Simulation summary

zirconium indium carbide (Zr$_2$InC) (P6$_3$/mmc), using the Ti$_2$InC cell parameters | DFT (PBE) | mean distance to the nearest neighbour 2.382 Å | mean distance from the Zr site to its 3 nearest neighbours 2.194 Å
Mn-Co-Ni compound MnCoNi$_2$ (Pmmm), uniaxial [001] strain of -4.5%, laterally clamped | DFT (PBE) | mean distance to the nearest neighbour 2.385 Å | shortest distance from Co to its first shell of neighbours 2.406 Å | longest distance from Co to its first shell of neighbours 2.511 Å
strontium lead titanium oxide (SrPbTi$_2$O$_6$) (Pmm2), (010)-plane biaxial strain: -2.25%, cell clamped out of plane | DFT (PBEsol) | mean distance to the nearest neighbour 2.031 Å | shortest distance from Sr to its first shell of neighbours 2.643 Å | longest distance from Sr to its first shell of neighbours 2.825 Å
titanium tantalum palladium silicide (Ti$_2$TaPd$_3$Si$_3$) (Amm2), +1.5% [010]/[100] shear strain | r2SCAN meta-GGA | mean distance to the nearest neighbour 2.498 Å | shortest distance from Ta to its first shell of neighbours 2.642 Å | longest distance from Ta to its first shell of neighbours 3.342 Å
zinc iron silicide (Zn$_2$FeSi) (Fm$\bar{3}$m), using the Co$_2$FeSi cell parameters | DFT (PBE) | mean distance to the nearest neighbour 2.434 Å | mean distance from the Zn site to its 8 nearest neighbours 2.434 Å
Ag7In3 (P3m1), +1.6% uniaxial strain along [0001], other dimensions held | DFT (PBE) (remark: doubtful: the k-mesh, or the interpolation on it, may be too coarse) | mean distance to the nearest neighbour 2.977 Å | shortest distance from In to its first shell of neighbours 3.053 Å | longest distance from In to its first shell of neighbours 3.845 Å
Fe4Co3Pd (Im-3m), +3.6% shear strain between [001] and [110] | DFT-LDA | mean distance to the nearest neighbour 2.404 Å | shortest distance from Pd to its first shell of neighbours 2.404 Å | longest distance from Pd to its first shell of neighbours 2.487 Å
InNbS4 (P-6m2), +3% uniaxial strain along [11-20], other dimensions held | PBE+D3(BJ) | mean distance to the nearest neighbour 2.549 Å | shortest distance from Nb to its first shell of neighbours 2.493 Å | longest distance from Nb to its first shell of neighbours 2.508 Å
palladium nickel germanide (PdNi$_3$Ge$_4$) (Pm), uniaxial [010] strain of +3%, laterally clamped | DFT (PBE) | mean distance to the nearest neighbour 2.411 Å | shortest distance from Ni to its first shell of neighbours 2.348 Å | longest distance from Ni to its first shell of neighbours 2.938 Å
lithium mercury boride (LiHgB$_{12}$) (P6/mmm), using the LiHgC$_{12}$ cell parameters | DFT (PBE) (remark: doubtful) | mean distance to the nearest neighbour 1.710 Å
AsNbS$_4$ (P$\bar{6}$m2), using the SbNbS$_4$ cell parameters | PBE+D3(BJ) | mean distance to the nearest neighbour 2.523 Å | mean distance from the As site to its 6 nearest neighbours 2.550 Å
GaAlSb2 (Pmc21), +5.4% shear strain between [100] and [010] | DFT (PBE) | mean distance to the nearest neighbour 2.673 Å | shortest distance from Al to its first shell of neighbours 2.673 Å | longest distance from Al to its first shell of neighbours 2.713 Å
bismuth indium selenide (BiInSe$_3$), sheet, biaxially strained in plane by +0.8% | DFT (PBE) | mean distance to the nearest neighbour 2.829 Å | height between the outermost atoms 6.659 Å | shortest distance from In to its first shell of neighbours 2.712 Å | longest distance from In to its first shell of neighbours 2.995 Å
potassium chromium platinum fluoride (K$_4$CrPtF$_{12}$) (R$\bar{3}$m), (0001)-plane biaxial strain: +1.5%, cell clamped out of plane | DFT (PBE) | mean distance to the nearest neighbour 2.148 Å | shortest distance from F to its first shell of neighbours 1.845 Å | longest distance from F to its first shell of neighbours 1.964 Å
potassium niobium hydride (KNbH$_3$) (Pm$\bar{3}$m), (111)-plane biaxial strain: +2%, cell clamped out of plane | DFT (PBE) | mean distance to the nearest neighbour 2.182 Å | shortest distance from H to its first shell of neighbours 2.019 Å | longest distance from H to its first shell of neighbours 2.019 Å
manganese vanadium silicide (MnVSi$_2$) (P2$_1$), uniaxial [010] strain of -3.6%, laterally clamped | DFT (PBEsol) | mean distance to the nearest neighbour 2.287 Å | shortest distance from Si to its first shell of neighbours 2.218 Å | longest distance from Si to its first shell of neighbours 2.909 Å